Calculated properties

[LDA] Zn2AgPd8 (space group C2/m), (100) surface, film thickness 6.5 Å: work function = 4.86 eV
[r2SCAN] SnGeBi2Se5 (space group Cm), (010) surface, film thickness 5.8 Å: surface energy = 0.10 J/m2
[rVV10] HfSnSSe3 (space group P1), Sb substituting for Se (site 2 of 3), 1 in 18 (remark: doubtful: a label or description may not fit the structure that was computed): mean distance from the doped site to its 3 nearest neighbours = 2.712 Å
[r2SCAN] Sr2SnGe2 (space group P4/mbm), neutral Sr interstitial, 30-atom cell, from the pure elements (remark: doubtful: the cell's symmetry or starting geometry may have kept it from a lower structure): formation energy = 2.14 eV
[r²SCAN+D3(BJ)] TlCd2AgS4 (space group I-42m), Cl at the S position, 1 in every 16 substituted: theoretical widest gap near the Fermi level = 0.683 eV, theoretical gap between filled and empty levels = 0.000 eV
[HSE06] PtTiS2Se2 (space group Pm), Sb at the Se position (next to 1 Pt and 2 Ti), 1 in every 8 substituted (remark: doubtful: it includes the strain energy of another functional's geometry): substitution energy = 1.30 eV
[BEEF-vdW] Pt6Ge3Si (space group Amm2), (010) surface, film thickness 7.0 Å: work function = 5.05 eV
[HSE12] Hf2ZrS4Se2, neutral Se vacancy (next to 1 Hf and 2 Zr) in a sheet, 27-atom cell: electron affinity = 4.61 eV
[r2SCAN] AuKRbSb (space group P21/m), neutral missing Rb atom, 32-site supercell (remark: doubtful: the result may have an error that comes from the set-up or the analysis): largest spin moment on one atom = 0.076 μB
[r²SCAN+D3(BJ)-ATM+SOC] In7P6As (space group Imm2), Si at the In position (site 3 of 4), 1 in every 14 substituted (remark: doubtful): substitution energy = 1.41 eV
[HSE12] Cu2LiKCl4 (space group I222): theoretical widest gap near the Fermi level = 4.174 eV, theoretical gap between filled and empty levels = 4.174 eV
[HSE06] Sr4Zn2Sb3P (space group Cm): volume = 30.4 Å³/atom